CoSi2 [Fm-3m], Os on Si's site by DFT-r2SCAN (remark: not checked against measurements) => solution energy of Os relative to bulk Os and bulk Si 0.93 eV
defective SrZrO3 in the perovskite structure with 1 O vacancy and 1 Zr-site Zn per 8 f.u., zero-stress geometry in P1, lowest-energy atomic arrangement found, axes chosen so that a_pc ≤ b_pc ≤ c_pc by DFT-PBEsol (remark: not checked against measurements) => unit-cell edge length a 4.076 Å, unit-cell dimension b 4.077 Å, unit cell parameter c 4.082 Å, volume per formula unit 67.84 Å3, average inter-octahedral bond angle at the shared anions 155.6 deg, maximum absolute deviation of the lattice angles α, β, γ from 90° 0.4 deg
the reaction Mo(C6H6)2(g) + 2 SiH2I2(g) → MoSi2(s) + 6 C2H2(g) + 2 H2(g) + 4 I(g) by CCSD(T) with measured sublimation enthalpies and rev-vdW-DF2's formation energy of the solid => ΔH_rxn(298 K) 15.91 eV
diamond cubic Si, (Mn(i)–Ga(Si)) defect complex, charge 0, spin 2, about Cs symmetry, nucleus: Si with 4 Si at 2.36 to 2.42 Å and 1 Mn at 2.74 Å, 2.74 Å from the atom with the most spin by DFT-HSE06 (remark: the isotropic part lacks core polarization) => smallest-magnitude principal value of the ²⁹Si hyperfine tensor -2.55 MHz, ²⁹Si A-tensor principal component of second-largest magnitude -3.32 MHz, ²⁹Si principal hyperfine coupling constant of largest magnitude -7.30 MHz
amorphous InGaZnO4 of low density (5.53 g/cm³), O atom (neighbours Zn at 1.96 Å (which has 4 O), Zn at 2.09 Å (4 O), In at 2.11 Å (5 O), In at 2.30 Å (5 O)), defect-free, quenched sample 7, 1 eV broadening, energy scale calibrated to ZnO's measured peak by LAK with a full core hole on r²SCAN geometries (remark: such values missed their lab check; a learned potential made the glass) => E_onset (O K-edge, σ = 0.25 Mb) 531.66 eV, centre of gravity of the oxygen K-edge X-ray absorption spectrum over 528–548 eV 538.01 eV, 1st peak energy in O K-XANES (of 3 peaks) 534.1 eV, O K-edge XAS peak position (peak 2 of 3) 537.4 eV, E_peak (O K-edge absorption, peak 3 of 3) 545.1 eV
tetragonal GeO2, B(O) by DFT-HSE06 => displacement of B from the lattice site in charge state +3 1.75 Å
an N dangling bond (backed by two Si) with Se in place of the N near the interface of Si3N4 on the polar faces of GaN, 2.5 Å into the amorphous Si3N4 from interface 2, the N face, (000-1), of GaN against Si3N4 by DFT-HSE06 (remark: one site in one model) => spin-only total magnetic moment of the supercell, charge state 0 0.00 μB, closest-neighbor bond length of the Se atom, to Si, charge state 0 2.203 Å, IAO charge of the Se atom, charge state 0 -0.52 e
dissociation of adsorbed NiCl2 into adsorbed NiCl and Cl on CH3-precovered Ni/Si-terminated NiSi(111) (5.2 CH3/nm²), simulation cell of 1.16 nm² in the surface plane by r²SCAN+rVV10//rev-vdW-DF2 (remark: the same calculation in rev-vdW-DF2 missed its lab check on clean surfaces' barriers; the layer rearranges into a higher form than its reference, and a lower one may exist; it may split as it lands; the barrier may be too high, as the path starts above the reactants' lowest state) => forward activation barrier from the adsorbed reactant 0.88 eV